First-principles data

compound	space group	theory	result
RuPtAl2	P4/mmm, No. 123	DFT (r2SCAN)	NN Ru–Al separation 2.56 Å; NN Pt–Al separation 2.66 Å
Zr5Fe4Pd	P4/mmm, No. 123	DFT (r2SCAN)	NN Zr–Fe separation 2.74 Å; NN Zr–Pd separation 2.90 Å
CaAgGa3	Cmcm, No. 63	DFT (r2SCAN)	NN Ag–Ga separation 2.53 Å; NN Ga–Ga separation 2.60 Å; NN Ca–Ga separation 3.20 Å
CsHfPS5	P-1, No. 2	r2SCAN+rVV10	NN P–S separation 1.97 Å; NN Hf–S separation 2.43 Å; NN Cs–S separation 3.50 Å
ZrAu4	I4/m	DFT (r2SCAN)	NN Au–Au separation 2.88 Å; NN Zr–Au separation 2.93 Å
C3H10Cl2N2O4	P-1, No. 2	r2SCAN+rVV10	NN H–N separation 1.02 Å; NN C–H separation 1.08 Å; NN N–N separation 1.44 Å; NN O–Cl separation 1.44 Å; NN C–Cl separation 1.76 Å
LaFeGeN	P4/nmm, No. 129	DFT (r2SCAN)	NN Ge–N separation 1.92 Å; NN Fe–Ge separation 2.41 Å; NN La–N separation 2.44 Å
CeAmS3	Pnma, No. 62	DFT (r2SCAN)	NN Am–S separation 2.81 Å; NN Ce–S separation 2.83 Å
ScNbC2	P6_3/mmc, No. 194	DFT (r2SCAN)	NN Nb–C separation 2.24 Å; NN Sc–C separation 2.31 Å
ZnBr2	I41/acd	r2SCAN+rVV10	NN Zn–Br separation 2.41 Å
NaLiCoCl4	C2, No. 5	r2SCAN+U+rVV10	NN Co–Cl separation 2.29 Å; NN Li–Cl separation 2.39 Å; NN Na–Cl separation 2.69 Å
YCu4In	F-43m, No. 216	DFT (r2SCAN)	NN Cu–Cu separation 2.53 Å; NN Cu–In separation 2.97 Å; NN Y–Cu separation 2.98 Å